Calculated properties

Calculations on FeRuAu2O8 in I-4 with DFT (LDA) yield a magnetic moment per atom of 0.08 μB per atom.
With LDA+SOC, we obtain for Ba₂FeO₆Pb in Fm3̄m, No. 225 (remark: not the ground state) a magnetic moment per atom of 0.34 μB per atom.
Calculations on O₄TiV in Pmc2₁, No. 26 (+1.5% (001) biaxial strain, out-of-plane dimension fixed) with DFT-PBEsol yield a magnetic moment per atom of 0.17 μB per atom.
Calculations on FeMgPdPt in Pmmm, No. 47 with DFT-r2SCAN yield a magnetic moment per atom of 0.93 μB per atom.
With TM, we obtain for VSe in P63/mmc (remark: not the ground state) a magnetic moment per atom of 1.38 μB per atom.
Calculations on AlCoRuTa in Pmmm, No. 47 with DFT-r2SCAN yield a magnetic moment per atom of 0.25 μB per atom.
Calculations on MoO₆TaTi in P3̄1c, No. 163 (-1.5% [112̄0] uniaxial strain) with DFT-PBEsol yield a magnetic moment per atom of 0.33 μB per atom.
Calculations on Fe₄STe₃ in P4mm, No. 99 ((001) biaxial strain, ε = +1.5%) with DFT (LDA) yield a magnetic moment per atom of 0.57 μB per atom.
With r2SCAN+rVV10, we obtain for MnSe in P3̄m1, No. 164 (+2% (0001) biaxial strain, out-of-plane dimension fixed) a magnetic moment per atom of 0.00 μB per atom.
Calculations on IrNi5CuAu in Immm with DFT-r2SCAN (remark: doubtful) yield a magnetic moment per atom of 0.50 μB per atom.
With DFT-PBEsol, we obtain for CrMn₂Pd in Fm3̄m, No. 225 (at the lattice parameters of CrMn₂Ni) (remark: doubtful) a magnetic moment per atom of 1.05 μB per atom.
With OFR2, we obtain for Fe₂NiPtSi₄ in Amm2, No. 38 a magnetic moment per atom of 0.31 μB per atom.
Calculations on Ru4Co2PdNi in Amm2 with N12 yield a magnetic moment per atom of 0.41 μB per atom.
With DFT-r2SCAN, we obtain for Cu₂MnPt₂ in R3̄m, No. 166 (at the lattice parameters of Pt₂Cu₂Al) a magnetic moment per atom of 0.80 μB per atom.
With DFT-PBEsol, we obtain for Ag₂Co₅Ir in Amm2, No. 38 (+1% uniaxial deformation along [001], cell otherwise fixed) a magnetic moment per atom of 1.23 μB per atom.
Calculations on O₄UY in P4/mmm, No. 123 with DFT-HSE06 yield a magnetic moment per atom of 0.17 μB per atom.
Calculations on BiMnRb in P4/nmm, No. 129 with DFT (LDA) yield a magnetic moment per atom of 0.00 μB per atom.
With PBEsol+SOC, we obtain for AlCr₅Si₄ in P4/mmm, No. 123 a magnetic moment per atom of 0.75 μB per atom.
Calculations on Fe₃Ta₂V in R3̄m, No. 166 (120° spin structure) with DFT (LDA) yield a magnetic moment per atom of 0.00 μB per atom.
Calculations on AlCo₂Hf₂InIr₂ in P4̄m2, No. 115 with DFT (LDA) yield a magnetic moment per atom of 0.18 μB per atom.
With DFT (LDA), we obtain for Co₄MnSn₂Ti in P4/nmm, No. 129 a magnetic moment per atom of 0.85 μB per atom.
With DFT-r2SCAN, we obtain for CoNi₄Pd₄ in I4/mmm, No. 139 a magnetic moment per atom of 0.73 μB per atom.
With BEEF-vdW, we obtain for CrPt₃S₈ in C2/m, No. 12 a magnetic moment per atom of 0.21 μB per atom.
With rev-vdW-DF2, we obtain for MnGeSe4 in P2/m (spins alternating (100) planes) a magnetic moment per atom of 0.00 μB per atom.